Computed values

Formula, Space group, Theory, Mass per unit volume [g/cm^3], Energy relative to competing phases [meV/atom], Cohesive energy Ec [eV/atom]
BaMn4SiP2, P4/mmm, DFT-r2SCAN, 4.75, 82, 4.00